DFT results

[MACE-MPA-0 (machine-learned potential)] TiHfY6O2 [Pmma], 2 + 2 superlattice: formation enthalpy = -1.10 eV/atom
[HSE06] GaAlTeSSe [Pc], 2 + 2 superlattice: formation enthalpy = -0.76 eV/atom
[PBEsol] Pt2Ag3Ti3 [R-3m], 2 + 2 superlattice: formation enthalpy = -0.31 eV/atom
[r2SCAN] BiSc3SeS [Pmmm], 1 + 1 superlattice: formation enthalpy = -1.50 eV/atom
[PBEsol] Au2KFrTe2 [P-3m1]: formation enthalpy = -0.61 eV/atom
[PBEsol] In4HgSeTeS [P2/m], 3 + 3 superlattice: formation enthalpy = -0.30 eV/atom
[rSCAN] WNbB4 [R-3m], 2 + 2 superlattice (remark: doubtful: it includes the strain energy of another functional's geometry): formation enthalpy = -0.50 eV/atom
[RPA@r2SCAN] Sc2TeSe [R3m]: formation enthalpy = -1.52 eV/atom